Calculated properties

compound	space group	system	method	remark	electron band mass [m₀]	measured
β-cristobalite SiO₂	No. 122	(100) plane strained biaxially by -2.4%	r²SCAN	-	0.53	SiO2 (amorphous): electron mass = 0.5 m_e (film, tunnelling effective mass, thermally grown thin oxide, Fowler-Nordheim tunnelling)
CdSbS₂Cl	No. 12	-	SOGGA	-	0.36	-
AgAuCl₆	No. 149	-	r²SCAN	doubtful: the gap is so narrow that the bands may be inverted	1.06	-
LaMg₂SbO₆	No. 146	-	LAK	-	0.47	-
In₃Se₂S	No. 156	-	r2SCAN+D3(BJ)	-	0.14	-
CrAgP₂S₆	No. 13	uniaxially strained by +2.4% along [001]	r2SCAN+rVV10	not the ground state; doubtful	1.53	-
CClN	No. 107	-	rVV10	-	0.89	-
C₄H₈N₂O₂Se	No. 2	3 GPa	rVV10	doubtful	3.02	-
W3MoS8	Imm2	-3% biaxial strain in the (010) plane, other dimensions held	LDA	doubtful	0.46	-
PdPt₅S₁₂	No. 12	[100] axis strained by +1.6%, remaining dimensions unchanged	rev-vdW-DF2	-	0.30	-
Al4As3Sb	P-4m2	-	BEEF-vdW	-	0.14	-
C₈H₅ClN₄	No. 2	3 GPa	HISS	-	1.19	-
CsAlSe2	C2/c	-	GGA-PBEsol	doubtful: two programs disagree under PBEsol	0.26	-
TlLiO	No. 186	-	LDA	-	0.28	-
Cs₂SiH₆	No. 225	uniaxially strained by +2% along [001]	MS2	-	0.45	-
CdTe	R-3m	-	r2SCAN+D3(BJ)	-	0.16	CdTe (F-43m): electron mass = 0.11 m_e (298 K)